crystal	space group	theory	bulk modulus [GPa]
Ag3AsSe4	P-43m	SevenNet-0 (machine-learned potential)	43
Cu$_{2}$CdTiS$_{4}$	I$\bar{4}$2m	N12	77
Pb$_{5}$CdSe$_{3}$Te$_{3}$	P3m1	PBEsol	51
CrMo4	R-3m	HSE06	284
Rb$_{2}$PdH$_{6}$	Fm$\bar{3}$m	LDA	19
TiSiC2	P-4m2	LDA	199
ZnHg4S2Te3	R3m	PET-OMat-S (machine-learned potential)	40
Ba2MgAu	Amm2	PBEsol	21
ScInN$_{2}$	P3m1	PBEsol	139
NiRu$_{2}$	P$\bar{3}$m1	SevenNet-l3i5 (machine-learned potential)	214
RhCu	P4mm	PBEsol	218
Al$_{3}$P$_{2}$As	Pmn2$_{1}$	GFN1-xTB (tight binding)	69